Calculated properties

cubic diamond (C), F_C center, charge -1, spin 1, about C3v symmetry, nucleus: C with 4 C at 1.46 to 1.55 Å, 1.46 Å from the atom with the most spin, mean of 3 alike by hybrid DFT (HSE06) => isotropic HFCC for ¹³C -11.4 MHz, anisotropic ¹³C HFC A_aniso (A∥ = A_iso + 2A_aniso) 0.53 MHz, net unpaired spin inside the atomic Voronoi polyhedron -0.007 electrons, PAW-sphere s spin population of the atom -0.004 electrons, net p-electron spin within the atom's projector augmented-wave sphere -0.015 electrons
Si, C_i-In_Si pair, charge 0, spin 1/2, about Cs symmetry, nucleus: C with 3 Si at 1.80 to 1.83 Å, part of the defect and with the most spin by hybrid DFT (HSE06) (remark: sensitive to the k-mesh; rough, as it's sensitive to the k-mesh) => isotropic HFCC for ¹³C 56.5 MHz, anisotropic ¹³C HFC A_aniso (A∥ = A_iso + 2A_aniso) 49.0 MHz
4H-CSi, Ga_Si center, 4H polytype, charge 0, spin 1/2, on the hexagonal site of Si, about C1 symmetry, nucleus: C with 4 Si at 1.89 to 1.91 Å, 2.98 Å from the atom with the most spin by hybrid DFT (HSE06) => isotropic HFCC for ¹³C 7.67 MHz, anisotropic ¹³C HFC A_aniso (A∥ = A_iso + 2A_aniso) 9.32 MHz, net unpaired spin inside the atomic Voronoi polyhedron 0.083 electrons, PAW-sphere s spin population of the atom 0.003 electrons, net p-electron spin within the atom's projector augmented-wave sphere 0.052 electrons
α-quartz O2Si, V_O-C_Si pair, charge -1, spin 1/2, about C1 symmetry, nucleus: C with 2 O at 1.35 to 1.38 Å and 1 Si at 1.87 Å, part of the defect and with the most spin by hybrid DFT (HSE06) => isotropic HFCC for ¹³C 94.7 MHz, anisotropic ¹³C HFC A_aniso (A∥ = A_iso + 2A_aniso) 74.3 MHz, net unpaired spin inside the atomic Voronoi polyhedron 0.689 electrons, PAW-sphere s spin population of the atom 0.026 electrons, net p-electron spin within the atom's projector augmented-wave sphere 0.377 electrons
HfO2 [Pca21], C on O's site, charge +1, spin 1/2, on the O site with 4 Hf at a mean 2.18 Å, about C1 symmetry, nucleus: C with 1 O at 1.44 Å and 4 Hf at 2.22 to 2.51 Å, part of the defect and with the most spin by PBEsol on HSE06 geometries (remark: the electron may be partly the host's own) => isotropic HFCC for ¹³C 44.0 MHz, anisotropic ¹³C HFC A_aniso (A∥ = A_iso + 2A_aniso) 56.5 MHz, net unpaired spin inside the atomic Voronoi polyhedron 0.586 electrons
AlN, C_N center, charge +2, spin 1/2, about Cs symmetry, nucleus: C with 1 N at 1.59 Å and 4 Al at 1.95 to 2.30 Å, part of the defect and with the most spin by PBEsol on HSE06 geometries (remark: this charge is never the stable one; the ground state is unsure) => isotropic HFCC for ¹³C 38.2 MHz, anisotropic ¹³C HFC A_aniso (A∥ = A_iso + 2A_aniso) 49.4 MHz, net unpaired spin inside the atomic Voronoi polyhedron 0.540 electrons
β-N4Si3, C_i center, charge +3, spin 1/2, about Cs symmetry, nucleus: C with 3 N at 1.41 to 1.43 Å and 2 Si at 2.18 Å, part of the defect and with the most spin by hybrid DFT (HSE06) => isotropic HFCC for ¹³C 233 MHz, anisotropic ¹³C HFC A_aniso (A∥ = A_iso + 2A_aniso) 61.8 MHz, net unpaired spin inside the atomic Voronoi polyhedron 0.544 electrons, PAW-sphere s spin population of the atom 0.041 electrons, net p-electron spin within the atom's projector augmented-wave sphere 0.315 electrons